Simulation summary

formula & space group & case & functional & cell volume per atom [Å³ per atom] \\
\hline
NaGaAs & C2/m & -1% biaxial strain in the (001) plane & PET-OMat-S (machine-learned potential) & 24 \\
Ru2CuAl & Fm-3m & - & DFT-PBEsol & 13 \\
MgCuZnCdSe$_{4}$ & I$\bar{4}$, tetragonal & at 4 GPa & DFT-PBEsol & 23 \\
CsPb$_{2}$F$_{5}$ & I4/mmm, tetragonal & +1.6% uniaxial strain along [100] & DFT-r2SCAN & 19 \\
HgAl$_{2}$ & Fm$\bar{3}$m, cubic & - & DFT (LDA) & 20 \\
BaSrCa$_{2}$O$_{2}$Te$_{2}$ & P3m1, trigonal & +2.4% biaxial strain in the (0001) plane & DFT-PBEsol & 29 \\
ZnCd$_{2}$ & Fm$\bar{3}$m, cubic & - & mBEEF & 22 \\
NaCdIrH$_{6}$ & F$\bar{4}$3m, cubic & - & DFT-r2SCAN & 9 \\
SnGe4Pb & Imm2 & at 3 GPa & optB88-vdW & 28 \\
ordered Mg$_{0.5}$Zn$_{0.5}$O & P$\bar{4}$m2, tetragonal & -2% biaxial strain in the (001) plane & PET-OMat-S (machine-learned potential) & 12 \\
Ba$_{2}$SbZnN & P4/mmm, tetragonal & - & DFT-r2SCAN & 29 \\
Na$_{2}$CdPbO$_{4}$ & I$\bar{4}$2m, tetragonal & - & MACE-MPA-0 (machine-learned potential) & 17 \\